Computed values

Within RPBE//r2SCAN+rVV10, the ligand transfer F* + Zn(acac)2 → acac* + ZnF(acac), which hands acac to a top Zn atom (originally bonded to 4 F and 1 O) on fluorinated wurtzite ZnO(10-10), with 11.9 F per nm² (1.34 nm² cell) (remark: r2SCAN+rVV10 missed its lab check on barriers; a higher saddle may lie on the way; a lower path may exist; a more strongly bound state lies off this path; the saddle may be that of another motion; the surface is metastable, as it has a lower form) is found to have an overall barrier (largest rise from any state to a later one, desorption included) of 1.71 eV.

Within PBEsol on r2SCAN geometries, Si diffusing by the vacancy mechanism in zirconium monocarbide (#225) (Zr-substitutional, in a pair with V_Zr, rich limits at Δμi = 0 or zero vacancy formation energy, whichever is reached first, without other compounds) (remark: the same calculation in r2SCAN missed its lab check; a lower path may be missing; diffusion in real samples may be far faster) is found to have an activation energy of diffusion with equilibrium vacancies (Zr-rich) of 9.31 eV and an activation energy of diffusion with equilibrium vacancies (C-rich) of 8.34 eV.